Calculations on AgAuZn4 [C2/m] with r²SCAN yield a density of states at the Fermi level of 0.21 per eV per atom.

Calculations on Ni12CuZn3 [P4/mmm] with r²SCAN yield a density of states at the Fermi level of 0.71 per eV per atom.

Calculations on CsK2YbCr2O8 [Cm] with r²SCAN+U yield a density of states at the Fermi level of 0.27 per eV per atom.

With r²SCAN, we obtain for Mo$_2$RhIr [Pmm2] a density of states at the Fermi level of 0.69 per eV per atom.

With r²SCAN, we obtain for Rh5ZnGa6 [Immm] a density of states at the Fermi level of 0.25 per eV per atom.

With r²SCAN, we obtain for TiRuGa [I4mm] a density of states at the Fermi level of 0.33 per eV per atom.

With r²SCAN, we obtain for Nb5Ge3 [I4/mcm] a density of states at the Fermi level of 0.41 per eV per atom.

Calculations on BaAuGa2 [Cmcm] with r²SCAN yield a density of states at the Fermi level of 0.40 per eV per atom.

With r²SCAN+rVV10, we obtain for RbTe$_6$ [C2/c] a density of states at the Fermi level of 0.13 per eV per atom.

With r²SCAN, we obtain for Zr$_8$S$_3$ [C2/m] a density of states at the Fermi level of 0.79 per eV per atom.

Calculations on Ca$_4$MgPd$_3$ [I4/mcm] with r²SCAN yield a density of states at the Fermi level of 0.43 per eV per atom.

With r²SCAN, we obtain for AgAu$_4$Zn$_{15}$ [P4/mmm] a density of states at the Fermi level of 0.23 per eV per atom.

Calculations on Ba$_3$Pd$_4$Sn$_4$ [Immm] with r²SCAN yield a density of states at the Fermi level of 0.58 per eV per atom.

Calculations on Rh$_2$SnS$_3$ [P$\bar{3}$m1] with r²SCAN yield a density of states at the Fermi level of 0.16 per eV per atom.

Calculations on ordered ScGa$_{1.5}$Al$_{0.5}$ [P6$_3$/mmc] with r²SCAN yield a density of states at the Fermi level of 0.49 per eV per atom.

With r²SCAN, we obtain for LaSc$_2$NiIr$_2$Sn$_3$ [Amm2] a density of states at the Fermi level of 0.39 per eV per atom.